Computed values

According to HSE06 on r2SCAN geometries, an O atom (bonded to 3 In and 1 Zn; 2.57 Å from the defect) at an O vacancy with one H 3.7 Å away (charge -1; as H on metal; the missing O was bonded to 4 In; the metals nearest to the vacant site are Ga at 1.7 Å, In at 1.7 Å, In at 1.8 Å, In at 3.2 Å and Zn at 3.6 Å) in amorphous indium gallium zinc oxide with an atomic ratio of In:Ga:Zn = 4:1:1 (remark: such values missed their lab check; a learned potential made the glass; it may ionize in a larger cell; metals trap two of the electrons, and in HSE06 such forms are almost never as stable as charge +1) has a quadrupole coupling C_Q of ¹⁷O of 1.59 MHz.
At the PBEsol on rescaled r2SCAN geometries level, an unsupported nanowire of diameter 2.05 nm with its axis along [110], made of gold [Fm$\bar{3}$m, cubic] (longitudinal transport at 300 K, 55 atoms per period) (remark: not checked against measurements) shows a ballistic conductance (Fermi level shifted by -0.2 eV) of 36.8 G₀, a ballistic conductance (Fermi level shifted by -0.1 eV) of 36.4 G₀, a ballistic conductance (Fermi level shifted by +0.1 eV) of 36.7 G₀ and a ballistic conductance (Fermi level shifted by +0.2 eV) of 36.3 G₀.
At the r2SCAN with half a core hole level, an O atom (neighbours Ga at 1.91 Å (which has 4 O), Zn at 1.92 Å (4 O), Zn at 1.98 Å (4 O), Zn at 2.17 Å (4 O); 3.84 Å from the defect) at an O vacancy (charge 0; the missing O was bonded to 2 Ga and 1 Zn; nearest metals Ga at 1.5 Å, Ga at 1.7 Å, Ga at 3.5 Å, Ga at 3.6 Å and Zn at 3.6 Å) in amorphous Ga-Zn oxide (Ga:Zn = 1:1) (1 eV broadening, energy scale calibrated to ZnO's measured peak) (remark: such values missed their lab check; a learned potential made the glass; includes a lasting rearrangement of the glass) shows an onset of the O K-edge absorption (where the cross-section reaches 0.25 Mb) of 532.66 eV, a centroid of the O K-edge absorption (over 528 to 548 eV) of 538.99 eV, a peak energy of the O K-edge absorption (1st of 2 peaks) of 538.0 eV and a peak energy of the O K-edge absorption (2nd of 2 peaks) of 542.3 eV.
According to r²SCAN, a Ga atom (bonded to 4 O; to 5 O without the defect; 3.67 Å from the defect) at an O vacancy holding one H (charge +1; as H on metal; the missing O was bonded to 3 In and 1 Ga; nearest metals In at 2.5 Å, In at 2.5 Å, In at 2.7 Å, Ga at 2.7 Å and In at 3.0 Å) in amorphous In-Ga mixed oxide with a molar In-to-Ga ratio of 1:1 (remark: such values missed their lab check; a learned potential made the glass; includes a lasting rearrangement of the glass; the sign means little, as η is near 1) has a quadrupole coupling C_Q of ⁷¹Ga of -16.1 MHz and a field-gradient asymmetry η of 0.93.
According to r2SCAN+rVV10, an unsupported 5-cation-layer (111) slab cleaved from ferroelectric o-Hf$_{0.5}$Zr$_{0.5}$O$_{2}$ (Pca21) (polar axis c, Hf and Zr in alternate planes, with 1 × (O replaced by N on the positive face and H⁺ added on the negative face) per 45 Å² cell) (remark: not checked against measurements) has an energy change from the bare film (per pair of charges put on the faces, taking up NH3 and giving off H2O, negative if favorable) of 0.586 eV.
At the HSE level, the Hf-vacancy pair (Hf$_{\mathrm{Al}}$–V$_{\mathrm{Al}}$) in w-aluminium nitride (charge -1, spin 1/2, about C1 symmetry, nucleus: N with 4 Al at 1.88 to 1.90 Å, 2.89 Å from the atom with the most spin) shows a principal ¹⁴N hyperfine value (smallest in size) of 2.27 MHz, a principal ¹⁴N hyperfine value (middle in size) of 2.27 MHz, a principal ¹⁴N hyperfine value (largest in size) of 8.10 MHz and a core-polarization part of the isotropic ¹⁴N hyperfine coupling of -1.74 MHz.
At the HSE06 ΔSCF on r2SCAN+rVV10 geometries level, an N atom (bonded to 2 H and C, and to Hf of the surface; donating an H bond to O) of intact adsorbed aniline on OH-terminated m-HfO$_{2}$(001) (7.6 bridging OH nm⁻²) (θ = 0.95 nm⁻²) (remark: not checked against measurements) shows a core-level N 1s binding-energy shift (relative to N bonded to 2 H and C in gaseous aniline) of -0.25 eV.
According to rev-vdW-DF2, Al(CH2CHCH2)Cl2 adsorbed on Al-terminated Ni2Al3(10-11) has a shortest bond from adsorbate Al to surface Al of 2.52 Å, a shortest bond from adsorbate C to surface Al of 2.03 Å, a shortest bond from adsorbate Cl to surface Al of 2.39 Å, a longest C-C bond length within the adsorbate of 1.55 Å, a Al-C bond length within the adsorbate of 1.99 Å and a longest Al-Cl bond length within the adsorbate of 2.38 Å.